First-principles data

(010) Zr$_2$Ta$_3$Ge$_4$ surface in P2$_1$/c, slab thickness = 10.4 Å; r2SCAN; N(E) within ~0.2 eV of E$_F$: 0.462 states/eV per atom
(001) LuVO$_4$ surface in P2/c, slab thickness = 7.6 Å; HISS; IP: 9.14 eV
InCoF$_6$ in R$\bar{3}$, neutral F vacancy, calculated in a cell of 32 atoms; r2SCAN; average nearest-neighbor outward relaxation at the defect site: 0.155 angstrom; greatest distance moved by any host atom: 0.327 angstrom
TiMnAl$_2$ in P4/mmm, Re replacing Mn, site fraction 1/8; PBEsol; N(E) within ~0.4 eV of E$_F$: 0.762 states/eV per atom; spin polarisation of the electronic states near the Fermi level: -16.29 %; net μ$_{spin}$ per cell: 18.66 μB; highest spin moment of any atom: 2.477 μB
(11$\bar{2}$0) Li$_4$ZnN$_2$ surface in R$\bar{3}$m, slab thickness = 3.6 Å; mBEEF; calculated band gap: 1.08 eV
ZrTa3C4 in Pmmm; r2SCAN; unit cell dimension a: 3.188 angstrom; b: 4.522 angstrom; c-axis lattice parameter: 6.393 angstrom
Ag2In3 in P4/mbm, (100) surface, 7.5 Å film; vdW-DF-cx (remark: doubtful); N(E) within ~0.2 eV of E$_F$: 0.408 states/eV per atom
ordered Sr$_{0.5}$Ca$_{0.5}$SnTe$_2$ in P2/m, neutral Sn-on-Te antisite (next to 2 Ca, 3 Sn and 1 Sr), relative to the pure elements, supercell of 32 atoms; PBEsol (remark: doubtful); E$_{form}$: 2.53 eV
Li$_2$SrAsH in Cmcm; HSE06 (remark: doubtful); hole effective mass (harmonic mean over directions): 0.379 m0
MgCdSeTe in R3m; PET-MAD-S 1.6 (machine-learned potential); atomic volume: 30.8 Å³ per atom
Be2Ge2PSbAs2 in C2; r²SCAN+rVV10; ΔE$_f$: -0.18 eV/atom
Fe$_2$CuAl$_3$ in P4/mmm; PBEsol; ΔE$_f$: -0.34 eV/atom